Computed values

DLPNO-CCSD(T)/CBS//B3LYP-D4 plus ωB97M-V/SMD solvation predicts that NH2OH + SiH(GeH3)3 → Si(GeH3)3(ONH2) + H2 (in water) (non-ionized species at 1 mol·L⁻¹ in pure water, solvent not modeled explicitly) (remark: checked against only a few measurements) has a reaction Gibbs energy Δ_rG at 25 °C of -32.2 kJ/mol.
ωB97M-V/SMD//B3LYP-D4 predicts that HF + SiH3(NH2) → SiH2F(NH2) + H2 (in water) (non-ionized species at 1 mol·L⁻¹ in pure water, solvent not modeled explicitly) (remark: checked against only a few measurements; the continuum hydrates HF too weakly) has a reaction Gibbs energy Δ_rG at 25 °C of -121.5 kJ/mol and a ΔE_elec of reaction of -119.0 kJ/mol.
ωB97M-V/SMD//B3LYP-D4 gives the aqueous reaction S(O)2(OH)(OOH) + SiF2(OH)(CH2SiH3) → H2SO4 + SiF2(OH)(OCH2SiH3) (undissociated molecules at 1 mol/L in pure water, no explicit solvent) (remark: checked against only a few measurements) a reaction Gibbs energy Δ_rG at 25 °C of -318.2 kJ/mol and a ΔE_elec of reaction of -323.3 kJ/mol.
r²SCAN-D4/SMD//B3LYP-D4 predicts that H2O2 + Sn(OH)3(OSnF3) → SnF3(OOH) + Sn(OH)4 (in water) (non-ionized species at 1 mol·L⁻¹ in pure water, solvent not modeled explicitly) (remark: checked against only a few measurements) has a reaction Gibbs energy Δ_rG at 25 °C of 17.4 kJ/mol.
DLPNO-CCSD(T)/CBS//B3LYP-D4 plus ωB97M-V/SMD solvation predicts that the aqueous reaction H3PO4 + Zn(OH)(SeH)(H2O)2 → Zn(OH)(OP(O)(OH)2)(H2O)2 + SeH2 (non-ionized species at 1 mol·L⁻¹ in pure water, solvent not modeled explicitly) (remark: checked against only a few measurements) has a reaction Gibbs energy Δ_rG at 25 °C of -7.6 kJ/mol.
r²SCAN-D4/SMD//B3LYP-D4 gives the reaction H2O2 + Si(OH)3(Ge(SiH3)3) → H2O + Si(OH)3(OGe(SiH3)3) in water (non-ionized species at 1 mol·L⁻¹ in pure water, solvent not modeled explicitly) (remark: checked against only a few measurements) a reaction Gibbs energy Δ_rG at 25 °C of -432.4 kJ/mol.
PBE0-D3(BJ)/SMD//B3LYP-D4 predicts that S(O)2(OH)(OOH) + SiH(SiH3)(OSiH3)2 → H2SO4 + Si(OH)(SiH3)(OSiH3)2 (in water) (non-ionized species at 1 mol·L⁻¹ in pure water, solvent not modeled explicitly) (remark: checked against only a few measurements) has a reaction Gibbs energy Δ_rG at 25 °C of -464.0 kJ/mol.
ωB97M-V/C-PCM//B3LYP-D4 gives the aqueous reaction S(O)2(OH)(OOH) + H16O2Si10 (SMILES O[Si]1(O)[SiH]2[SiH2][SiH]3[SiH2][SiH]([SiH2]2)[SiH2][SiH]1[SiH2]3) → H2SO4 + H16O3Si10 (SMILES O[Si]1(O)O[SiH]2[SiH2][SiH]3[SiH2][SiH]([SiH2]2)[SiH2][SiH]1[SiH2]3) (non-ionized species at 1 mol·L⁻¹ in pure water, solvent not modeled explicitly) (remark: checked against only a few measurements) a reaction Gibbs energy Δ_rG at 25 °C of -538.1 kJ/mol.
DLPNO-CCSD(T)/CBS//B3LYP-D4 plus ωB97M-V/SMD solvation predicts that the aqueous reaction H3PO4 + SiF3(OHf(OH)3) → SiF3(OP(O)(OH)2) + Hf(OH)4 (undissociated molecules at 1 mol/L in pure water, no explicit solvent) (remark: checked against only a few measurements) has a reaction Gibbs energy Δ_rG at 25 °C of 52.2 kJ/mol.
LC-ωPBE-D3(BJ)/SMD//B3LYP-D4 predicts that the aqueous reaction HOCl + SiH(OH)2(SiH3) → HCl + Si(OH)3(SiH3) (undissociated molecules at 1 mol/L in pure water, no explicit solvent) (remark: checked against only a few measurements) has a reaction Gibbs energy Δ_rG at 25 °C of -368.0 kJ/mol.
ωB97M-V/C-PCM//B3LYP-D4 predicts that HCl + Al(OH)2(PH2)(H2O) → PH3 + AlCl(OH)2(H2O) (in water) (non-ionized species at 1 mol·L⁻¹ in pure water, solvent not modeled explicitly) (remark: checked against only a few measurements) has a reaction Gibbs energy Δ_rG at 25 °C of -132.0 kJ/mol.
ωB97M-V/C-PCM//B3LYP-D4 gives the aqueous reaction SiH(CH3)2(OSiH3) + HF → SiHF(CH3)2 + SiH3(OH) (undissociated molecules at 1 mol/L in pure water, no explicit solvent) (remark: checked against only a few measurements) a reaction Gibbs energy Δ_rG at 25 °C of -30.4 kJ/mol.
DLPNO-CCSD(T)/CBS//B3LYP-D4 plus ωB97M-V/SMD solvation predicts that the aqueous reaction H2O + Zr(OH)3(OSiF3) → SiF3(OH) + Zr(OH)4 (undissociated molecules at 1 mol/L in pure water, no explicit solvent) (remark: checked against only a few measurements) has a reaction Gibbs energy Δ_rG at 25 °C of 27.8 kJ/mol.
DLPNO-CCSD(T)/CBS//B3LYP-D4 plus ωB97M-V/SMD solvation gives H3PO4 + Si(OH)3(OGeF3) → P(O)(OH)2(OGeF3) + Si(OH)4 (in water) (non-ionized species at 1 mol·L⁻¹ in pure water, solvent not modeled explicitly) (remark: checked against only a few measurements) a reaction Gibbs energy Δ_rG at 25 °C of 17.2 kJ/mol.
ωB97M-V/C-PCM//B3LYP-D4 predicts that SiF3(AsH2) + H2O → SiF3(OH) + AsH3 (in water) (non-ionized species at 1 mol·L⁻¹ in pure water, solvent not modeled explicitly) (remark: checked against only a few measurements) has a reaction Gibbs energy Δ_rG at 25 °C of -91.2 kJ/mol.
ωB97M-V/C-PCM//B3LYP-D4 predicts that NH2OH + SiH(OH)(GeH3)2 → SiH(OH)(GeH3)(ONH2) + GeH4 (in water) (non-ionized species at 1 mol·L⁻¹ in pure water, solvent not modeled explicitly) (remark: checked against only a few measurements) has a reaction Gibbs energy Δ_rG at 25 °C of -87.3 kJ/mol.
LC-ωPBE-D3(BJ)/SMD//B3LYP-D4 gives the aqueous reaction HF + B(NH2)2(NHB(NH2)2) → BF(NH2)2 + B(NH2)3 (undissociated molecules at 1 mol/L in pure water, no explicit solvent) (remark: checked against only a few measurements; the continuum hydrates HF too weakly) a reaction Gibbs energy Δ_rG at 25 °C of -69.7 kJ/mol.
ωB97M-V/SMD//B3LYP-D4 predicts that H3PO4 + Si(OH)3(OSi(OSiH3)3) → Si(OH)3(OP(O)(OH)2) + Si(OH)(OSiH3)3 (aqueous phase) (non-ionized species at 1 mol·L⁻¹ in pure water, solvent not modeled explicitly) (remark: checked against only a few measurements) has a reaction Gibbs energy Δ_rG at 25 °C of 12.0 kJ/mol and a ΔE_elec of reaction of 18.5 kJ/mol.
ωB97M-V/SMD//B3LYP-D4 gives Br2 + Si(OH)2(SiH3)2 → SiBr(OH)2(SiH3) + SiH3Br (in water) (non-ionized species at 1 mol·L⁻¹ in pure water, solvent not modeled explicitly) (remark: checked against only a few measurements) a reaction Gibbs energy Δ_rG at 25 °C of -309.0 kJ/mol and a ΔE_elec of reaction of -308.6 kJ/mol.
ωB97M-V/SMD//B3LYP-D4 gives the aqueous reaction Si(CH3)2(NH2)(NHSiH3) + H2O2 → Si(CH3)2(NH2)(OOH) + SiH3(NH2) (undissociated molecules at 1 mol/L in pure water, no explicit solvent) (remark: checked against only a few measurements) a reaction Gibbs energy Δ_rG at 25 °C of -30.5 kJ/mol and a ΔE_elec of reaction of -28.7 kJ/mol.
ωB97M-V/SMD//B3LYP-D4 gives the aqueous reaction NH2OH + GeH(SiH3)3 → Ge(ONH2)(SiH3)3 + H2 (undissociated molecules at 1 mol/L in pure water, no explicit solvent) (remark: checked against only a few measurements) a reaction Gibbs energy Δ_rG at 25 °C of 21.0 kJ/mol and a ΔE_elec of reaction of 22.8 kJ/mol.
LC-ωPBE-D3(BJ)/SMD//B3LYP-D4 gives the aqueous conversion of SiF3(Si(GeH3)(SiH3)2) + H2O2 into SiF3(OSi(GeH3)(SiH3)2) + H2O (non-ionized species at 1 mol·L⁻¹ in pure water, solvent not modeled explicitly) (remark: checked against only a few measurements) a reaction Gibbs energy Δ_rG at 25 °C of -488.2 kJ/mol.
ωB97M-V/C-PCM//B3LYP-D4 predicts that HF + SiF3(SiH2PH2) → SiF4 + SiH3(PH2) (in water) (non-ionized species at 1 mol·L⁻¹ in pure water, solvent not modeled explicitly) (remark: checked against only a few measurements) has a reaction Gibbs energy Δ_rG at 25 °C of -132.8 kJ/mol.
ωB97M-V/C-PCM//B3LYP-D4 gives the aqueous reaction H2O + Si(OH)3(Si(OH)3) → SiH(OH)3 + Si(OH)4 (non-ionized species at 1 mol·L⁻¹ in pure water, solvent not modeled explicitly) (remark: checked against only a few measurements) a reaction Gibbs energy Δ_rG at 25 °C of -147.3 kJ/mol.
PBE0-D3(BJ)/SMD//B3LYP-D4 predicts that the reaction H2O2 + Zr(OH)3(OZrF2(OH)) → ZrF2(OH)(OOH) + Zr(OH)4 in aqueous solution (non-ionized species at 1 mol·L⁻¹ in pure water, solvent not modeled explicitly) (remark: checked against only a few measurements) has a reaction Gibbs energy Δ_rG at 25 °C of 8.6 kJ/mol.
PBE0-D3(BJ)/SMD//B3LYP-D4 gives the aqueous reaction H2O2 + SiH2(OH)(GeH3) → H2O + SiH(OH)2(GeH3) (undissociated molecules at 1 mol/L in pure water, no explicit solvent) (remark: checked against only a few measurements) a reaction Gibbs energy Δ_rG at 25 °C of -431.0 kJ/mol.
PBE0-D3(BJ)/SMD//B3LYP-D4 predicts that SiF3(SiH2SiH3) + H2O → SiF3(OH) + Si2H6 (in water) (non-ionized species at 1 mol·L⁻¹ in pure water, solvent not modeled explicitly) (remark: checked against only a few measurements) has a reaction Gibbs energy Δ_rG at 25 °C of -99.9 kJ/mol.